| compound | space group | functional | formation enthalpy [eV per atom] |
|---|---|---|---|
| S4 Sc2 Sr1 | Pnma | DFT (r2SCAN) | -2.31 |
| Hg1 N2 Si1 | Pna21 | DFT (r2SCAN) | -0.34 |
| Ge3 Rh1 Tb3 | C2/m | DFT (r2SCAN) | -1.02 |
| Ca1 N2 Zn2 | P-3m1 | DFT (r2SCAN) | -0.55 |